crystal, case, method, remark, "Ē(third-lowest majority-spin Ta d level, CB) − E_VBM [eV]", bottom of the third-lowest majority-spin Ta d level in the conduction band (above the valence band edge) [eV], top of the third-lowest majority-spin Ta d level in the conduction band (above the valence band edge) [eV], filling of the third-lowest majority-spin Ta d level in the conduction band [%], share on Ta of the third-lowest majority-spin Ta d level in the conduction band [%]
α-phase Ga2O3 (space group R-3c) with 3.12% of the Ga atoms replaced by Ta (1.3×10²¹ cm⁻³), "periodic array of neutral dopants, at the undoped r2SCAN lattice, site symmetry 1, no spin-orbit coupling", r²SCAN, "not checked against measurements; another form is close in energy, and other methods may prefer it", 5.01, 4.93, 5.08, 0.0, 72